We ran r2SCAN on Sc₆Ni₅ [Immm, #71] and found that its volumetric mass density is 5.08 g/cc, its energy above the lowest-energy combination of other phases is 31 meV/atom, its cohesive energy (E_coh) is 4.71 eV atom⁻¹ and its density of states at the Fermi level is 0.67 per eV per atom.
When SrCd₂O₃ [Cmcm, #63] (temperature: 300, mass of: Sr, mass: 40.1) is calculated with Boltzmann equation in r²SCAN, with Sr's mass set to 40.1, the coherence fraction κ_C/(κ_P + κ_C) at room temperature from r2SCAN BTE calculations with one element's mass modified is 6.15 %, the relative weight of four-phonon processes in the scattering of heat-conducting phonons at room temperature after changing the mass of one atomic species (r2SCAN Boltzmann transport) is 14.8 %, the κ-weighted median phonon MFP at room temperature with mass substitution on one element (Boltzmann transport, r2SCAN meta-GGA) is 42.5 nm, the κ_L along a at room temperature (BTE, r2SCAN, one element's mass modified) is 3.17 W/(m·K), the phonon thermal conductivity along the b axis at room temperature from r²SCAN Boltzmann transport calculations with the mass of one atomic species modified is 3.42 W/(m·K) and the κ_ph ∥ c (300 K, phonon BTE, DFT-r2SCAN, modified mass for one element) is 8.14 W/(m·K).
When Pd₃Se₈ [R3̄, #148] is calculated with r2SCAN, the hyperbolic bandwidth is 0.00 eV, the chroma √(a*² + b*²) is 4, the color coordinate L* is 70, the redness (a*) is 0.00, the colour coordinate b* is 4 and the lowest principal plasma energy is 2.77 eV.
When SrCa₃Cu [P2₁/m, #11] is calculated with r2SCAN, the 300 K resistivity of 8-nm-wide square nanowires from r2SCAN, corrected for spin-orbit interaction where applicable is 36.1 μΩ·cm, the Drude momentum relaxation time of electrons at room temperature in r2SCAN, with any spin-orbit coupling correction included is 23.6 fs, the ρ_ph(77 K) from Ziman's formula (r2SCAN, with any SOC correction) is 4.74 μΩ·cm, the Drude plasma frequency from r2SCAN, SOC-corrected where applicable is 3.02 eV, the r2SCAN phonon-limited temperature coefficient of resistivity α at room temperature with any correction for spin-orbit coupling is 0.345 % per K and the electrical resistivity anisotropy ratio (max/min) is 1.36.
When TiV₂O₄ [Fd3̄m, #227] is calculated with Boltzmann equation in the hybrid HSE06 (remark: without scattering by spins), the max-to-min anisotropy ratio of the phonon thermal conductivity at room temperature from HSE06 BTE calculations is 1.00, the lattice thermal conductivity along the least conductive direction at room temperature (BTE, HSE06) is 28.95 W/(m·K), the average κ_L at room temperature (HSE06, BTE) is 28.95 W/(m·K) and the directionally averaged HSE06 κ_L at room temperature with 50 nm grains is 11.6 W/(m·K).
We ran r²SCAN+rVV10 on a (213)-oriented In₄Sb₃Se surface [I4̄2m, #121] and found that its surface energy per unit area is 0.42 J m-2.
When ZrTe5 [Cmcm] is calculated with vdW-DF3-opt2, the net magnetization is 0.00 μB per atom.
When a (311̄)-oriented Ti₅Sn₂ surface [C2/m, #12] is calculated with r2SCAN, the work function Φ is 4.17 eV.